Calculated properties

Within GFN1-xTB (tight binding), trigonal Ga2AlP2As (P3m1) is found to have a G_VRH of 35.61 GPa, a Young's modulus (Voigt–Reuss–Hill average) of 90.39 GPa, an elastic stiffness c11 of 120.5 GPa, an elastic stiffness c12 of 42.61 GPa, an elastic stiffness c13 of 34.50 GPa and an elastic stiffness c33 of 123.4 GPa.